{"compound": "wurtzite AlN", "space_group": "P63mc", "system": "C on N's site next to Hf on Al's site, charge -1, spin 1/2, about Cs symmetry, nucleus: Al with 4 N at 1.90 to 1.94 Å, 2.95 Å from the atom with the most spin, mean of 2 alike", "method": "hybrid DFT (HSE06)", "remark": "the isotropic part lacks core polarization", "principal ²⁷Al hyperfine coupling of smallest magnitude [MHz]": 7.55, "²⁷Al principal hyperfine constant A_ii (middle in magnitude) [MHz]": 7.78, "largest-magnitude principal value of the ²⁷Al hyperfine tensor [MHz]": 38.4}